Calculated properties

When wurtzite GaP(11-20) surface (P6_3mc) (9.7-Å-thick slab) is calculated with SevenNet-l3i5 (machine-learned potential), the surface energy per unit area is 0.6 J/m^2. Experiment gives GaP (zinc-blende, F-43m) a surface energy of 1.9 J/m² ((110) face).
When antifluorite Li2Se(111) surface (13.7-Å-thick slab) is calculated with PBE (remark: doubtful: it includes the strain energy of another functional's geometry), the surface energy per unit area is 0.3 J/m^2.
When TiPdSi2(100) surface (Pmn2_1) (7.8-Å-thick slab) is calculated with WC (remark: doubtful: it includes the strain energy of another functional's geometry), the surface energy per unit area is 1.4 J/m^2.
We ran PBEsol on AuIn(110) surface (P4/mmm) (10.4-Å-thick slab) and found that its surface energy per unit area is 0.5 J/m^2.
When TaW(010) surface (Cmmm) (11.5-Å-thick slab) is calculated with LDA (remark: doubtful: it includes the strain energy of another functional's geometry), the surface energy per unit area is 3.1 J/m^2.
When the (11-20) surface of Cd2SSe (P3m1) (6.4 Å film) is calculated with PET-MAD-S 1.6 (machine-learned potential), the surface energy per unit area is 0.4 J/m^2.
We ran SCC-DFTB (tight binding) on the (001) surface of Ag (Fm-3m) (8.1 Å film) and found that its surface energy per unit area is 1.2 J/m^2. In the lab, Ag (Fm-3m) shows a mean surface energy of 1.14 J/m² (crystal-vapour).
When the (110) surface of B2 ScCu (Pm-3m) (18.5 Å film) is calculated with SevenNet-l3i5 (machine-learned potential), the surface energy per unit area is 0.9 J/m^2.
When α-Hf(10-10) surface (16.6-Å-thick slab) is calculated with PW91 (remark: doubtful: it includes the strain energy of another functional's geometry), the surface energy per unit area is 1.8 J/m^2.
We ran PBE on AgBiAsI(11-20) surface (P3m1) (8.5-Å-thick slab) and found that its surface energy per unit area is 0.2 J/m^2.
We ran PET-OMAD-S (machine-learned potential) on HfVSi(100) surface (P4/nmm) (7.2-Å-thick slab) and found that its surface energy per unit area is 2.6 J/m^2.
We ran r2SCAN+D4 on AlB2P3(110) surface (Cmc2_1) (15.5-Å-thick slab) (remark: doubtful: it includes the strain energy of another functional's geometry) and found that its surface energy per unit area is 1.4 J/m^2.
We ran SevenNet-0 (machine-learned potential) on the (100) surface of β-tin-type InSb (I-4m2) (11.6 Å film) and found that its surface energy per unit area is 0.2 J/m^2.
When t-HfO2(100) surface (7.2-Å-thick slab) is calculated with PBE, the surface energy per unit area is 0.9 J/m^2.
When Mg4SiGe(11-20) surface (R-3m) (6.8-Å-thick slab) is calculated with PET-OMat-S (machine-learned potential), the surface energy per unit area is 0.8 J/m^2.
When the (001) surface of B33 ZrNi (Cmcm) (10.1 Å film) is calculated with EAM (force field), the surface energy per unit area is 2.0 J/m^2.
We ran PET-MAD-S 1.6 (machine-learned potential) on alpha-Mg(10-10) surface (11.0-Å-thick slab) and found that its surface energy per unit area is 0.7 J/m^2. When Mg (P63/mmc) is measured, the mean surface energy is 0.79 J/m².
When Sc3In2N5(110) surface (I4/mmm) (6.8-Å-thick slab) is calculated with PBEsol, the surface energy per unit area is 1.1 J/m^2.
We ran PBEsol on Li2Sr2CTe(100) surface (Pmn2_1) (4.1-Å-thick slab) and found that its surface energy per unit area is 0.4 J/m^2.
We ran optB88-vdW on NbVC(010) surface (P2_1/m) (7.5-Å-thick slab) (remark: doubtful: it includes the strain energy of another functional's geometry) and found that its surface energy per unit area is 3.2 J/m^2.
We ran PBEsol on AlInGa4As6(010) surface (Cm) (12.2-Å-thick slab) and found that its surface energy per unit area is 0.7 J/m^2.
When the (100) surface of Mn2AlB2 MAB phase (Cmmm) (5.7 Å film) is calculated with PBEsol, the surface energy per unit area is 3.5 J/m^2.
When In2Ga3As5(11-20) surface (R3m) (4.2-Å-thick slab) is calculated with SevenNet-l3i5 (machine-learned potential), the surface energy per unit area is 0.4 J/m^2.
When Mg3Zn2O5(100) surface (C2/m) (13.0-Å-thick slab) is calculated with rigid-ion Morse (force field), the surface energy per unit area is 2.8 J/m^2.